Crystal, Space group, System, Method, Remark, Result
Ti(cyclo[CCHCHCHCH]) adsorbed on Al-terminated Al3Ti(110), -, -, optB88-vdW//rev-vdW-DF2, the same calculation in rev-vdW-DF2 missed its lab check, "formation energy (against Ti(s), CH4(g) and H2(g)) 4.70 eV"
amorphous SiO2 with 4.1 OH per nm², -, "reaction O-[C4H12NSi]* + Hf(NEtMe)4 → O-Hf(NEtMe)3* + [C4H12NSi]NEtMe (Hf(NEtMe)4 = tetrakis(ethylmethylamido)hafnium) at a full inhibitor layer of bis(dimethylamino)dimethylsilane (bound by SiMe2(NMe2)2 + H* → SiC4H12N* + C2H7N; 2.1 per nm²), 1.45 nm² cell, gas at 10 Pa", transition-state theory on ωB97M-V//r2SCAN+rVV10, not checked against measurements; an unconfirmed saddle; one patch of a glass that a learned potential made; the separated products may be too high; the slab has a lower form; with estimated vibrations, "log10 of the net rate per site in s⁻¹, ignoring competing reactions (150 °C) -24.4; log10 of the net rate per site in s⁻¹, ignoring competing reactions (250 °C) -21.3; log10 of the net rate per site in s⁻¹, ignoring competing reactions (350 °C) -19.1"
H/4H-SiC(0001) at a coverage of one H on every surface Si site, -, "etch step (*C)3SiH + H2O(g) + H2O(g) → (*C)3Si(OH) + H2(g) + H2O(g) (H2O replacing H, with a second H2O as the proton's relay), 0.98 nm² cell", r2SCAN+rVV10, this method missed its lab check on barriers; on the hexagonally stacked one of this polytype's two terraces, activation barrier (from the adsorbed state) 1.24 eV; transition-state energy (relative to the separated reactants) 0.77 eV; reverse barrier (from the adsorbed products) 2.03 eV
unsupported 6-cation-layer ZrO₂ (010) slab cleaved from the monoclinic P21/c phase, -, "1×2 cell, bare", HSE06 on r2SCAN+rVV10 geometries, not checked against measurements; the k-mesh can miss a band edge, ionisation energy (mean of both faces) 8.93 eV; electron affinity (mean of both faces) 3.80 eV; calculated band gap (counting any surface states) 5.1 eV
monoclinic HfO₂(001) sandwiched between Ti₃AlC(001) electrodes, -, O atom (bonded to 2 Hf at 2.00 to 2.03 Å and 1 Ti at 2.15 Å; 2.9 Å from the defect's centre; 2.1 Å into the monoclinic HfO2(001) from the electrode's outer plane) at interstitial N (0.4 Å outside the electrode's outer plane) in a stack, PBEsol ΔSCF on r2SCAN geometries, atoms' shifts narrowly missed their lab check; one small model of the interface; the stack's own moments are left out; the shift's zero is unsure by a few tenths of an eV, core-level O 1s binding-energy shift (relative to the mean line 3 to 5.5 Å from the metal in the monoclinic HfO2(001) without the defect) -0.76 eV; initial-state part of the O 1s shift (relative to the mean line 3 to 5.5 Å from the metal in the monoclinic HfO2(001) without the defect) -0.42 eV; final-state (screening) part of the O 1s shift (relative to the mean line 3 to 5.5 Å from the metal in the monoclinic HfO2(001) without the defect) -0.34 eV
a-Si₃N₄ with an areal density of 4.3 per nm² for NH₂ and 4.3 per nm² for NH, -, "reaction N-H* + Hf(NMe2)4 → N-Hf(NMe2)3* + HNMe2 (Hf(NMe2)4 = tetrakis(dimethylamido)hafnium), 1.16 nm² cell", ωB97M-V//r2SCAN+rVV10, r2SCAN+rVV10 missed its lab check on barriers; crowded by its periodic images; its edge-sharing tetrahedra may be unusually reactive; one patch of a glass that a learned potential made; the adsorbed molecule has a nearly broken bond; the slab has a lower form, activation barrier (from the adsorbed state) 0.47 eV
copper (Cu), "Fm3̄m, #225", "cleavage through a sheet of Hf on Cu sites in the (111) plane, 4.52 Hf per nm² or 1 per 4 primitive cells of the plane, neutral cell, cut between atomic planes 2.06 Å apart", r²SCAN, -, rigid separation energy (at a rigid opening of 0.25 Å) 0.259 J/m²; rigid separation energy (at a rigid opening of 0.45 Å) 0.647 J/m²; rigid separation energy (at a rigid opening of 0.5 Å) 0.751 J/m²; rigid separation energy (at a rigid opening of 0.65 Å) 1.058 J/m²; rigid separation energy (at a rigid opening of 0.9 Å) 1.525 J/m²; rigid separation energy (at a rigid opening of 1.4 Å) 2.197 J/m²
substitutional nitrogen impurity (N_O) in amorphous In-Ga-Zn-O of composition In:Ga:Zn = 1:1:2, -, "mean over sites, Fermi level at the conduction band minimum, against ½N2 and ½O2", HSE, "a learned potential made the glass; not checked against measurements, and a related check on crystals missed", formation energy (charge +1) 5.72 eV; formation energy (charge -1) 3.63 eV
"Mg and Ti co-doped wurtzite AlN (12.5% and 12.5% of cation sites, respectively)", -, "stress-free, one quasi-random Al36Mg6Ti6N48 cell", HSE, not checked against measurements, lattice constant a 3.170 Å; lattice constant c 4.981 Å
one Ni atom on free-standing monolayer h-BN with a six-atom hole (one ring), -, where it lands, r2SCAN+rVV10, -, Bader charge of Ni 0.30 e; Hirshfeld moment of Ni 0.08 μB; net spin moment 0 μB; shortest Ni-B distance 1.88 Å; shortest Ni-N distance 1.99 Å
IrHCl⁺ formation from gas-phase IrHCl₂ (e⁻ + IrHCl₂ → IrHCl⁺ + Cl + 2e⁻), -, -, CCSD(T)//ωB97X-D3(BJ), not checked against measurements, thermochemical threshold energy at 0 K 12.81 eV
Ru(0001) (clean surface), -, "isopropoxodimethylaluminium adsorbed, 1.01 nm² cell", transition-state theory on r2SCAN+rVV10, -, Arrhenius activation energy of molecular desorption (250 °C) 2.56 eV; log10 of the prefactor of molecular desorption in s⁻¹ (250 °C) 20.0; log10 of the rate constant of molecular desorption in s⁻¹ (150 °C) -10.5; log10 of the rate constant of molecular desorption in s⁻¹ (250 °C) -4.7; log10 of the rate constant of molecular desorption in s⁻¹ (350 °C) -0.7; log10 of the rate constant of molecular desorption in s⁻¹ (450 °C) 2.1